Simulation summary

- bare Mo(110), surface Mo atom (bonded to H and 10 Mo, and to Si of the adsorbate; 0.1 Å above the adsorbate-free surface's top heavy atom) beside reacted SiH2Cl2 (split into SiH2 (on Mo) and 2 × Cl (on Mo)), coverage 0.89 per nm²: r²SCAN on r²SCAN+rVV10 geometries (remark: other products may be lower) net Bader charge of the molybdenum atom in the ground state 0.22 e, Bader atomic charge q(Mo) in the core-hole final state, hole charge counted -0.27 e